First-principles data

Compound; Space group; Case; Method; Remark; Result
trigonal Al3Ni2; P-3m1, no. 164; F_i defect, energetically preferred site: F bonded to 2 Al, host Ni pushed off lattice sites, relative to gaseous F2; RPBE on rescaled r²SCAN geometries; not checked against measurements; "solution energy E_sol excluding zero-point energy -2.14 eV; dissolution energy with r2SCAN zero-point correction -2.11 eV"
decomposition of surface-bound H2O to surface-bound OH and H on Ir(111) with 7.8 coadsorbed Cl atoms per nm²; -; 1.03 nm² of surface per periodic cell; RPBE//rev-vdW-DF2; "not checked against measurements; the layer rearranges into a higher form than its reference, and a lower one may exist; the search may have missed a lower arrangement of the layer"; ΔE of reaction with adsorbates at infinite separation 1.21 eV
(100) silicon substrate, originally bare with buckled dimers in a p(2×2) pattern, that has taken up 10.2 × 10¹⁴ Cl atoms cm⁻²; -; recoil ejection of Si from the surface, kick along the outward normal to the Si atom and not to its ligands, which has 1 Si-Si and 3 Si-Cl bonds to the surface or its ligands and lies 1.03 Å below the highest atom, 1.18 nm² cell at 0 K; HSE06 on r²SCAN geometries; the same calculation in r2SCAN missed its lab check on differences between elements' cohesive energies; unrelaxed binding energy of Si (cost of removal as a neutral atom, all atoms fixed) 13.10 eV
α-cristobalite SiO2(101) with a single-silanol density of 4.9 nm⁻²; -; band of the O-H stretch of OH bonded to Si (one mode per cell) at the reacting site before the step O-SiMe3* + SiH2Cl2 → O-SiH2Cl* + SiMe3Cl (earlier: SiMe3(NMe2) binds at O-H and loses NMe2 as HNMe2), cell covering 1.6 square nanometres; r²SCAN+rVV10; such values missed their lab check in r2SCAN+rVV10; "harm. freq. 3783 cm⁻¹; anharmonic frequency (Morse estimate) 3595 cm⁻¹; ω_harm (D in place of H) 2755 cm⁻¹"